Mg2Ga6N (space group Fm-3m, no. 225) was studied in WC (remark: doubtful: it includes the strain energy of another functional's geometry), where its ΔHf equals 0.11 eV atom⁻¹.

Within r2SCAN+SOC, CuTa2W5 (space group Pm, no. 6) (remark: doubtful: it includes the strain energy of another functional's geometry) is found to have a ΔHf of 0.13 eV atom⁻¹.

Within PET-OMat-S (machine-learned potential), In4BNSb4 (space group R3m, no. 160) is found to have a ΔHf of 0.32 eV atom⁻¹.

nickel digermanide (space group C2/m, no. 12) was studied in RPA@r2SCAN, where its ΔHf equals -0.02 eV atom⁻¹.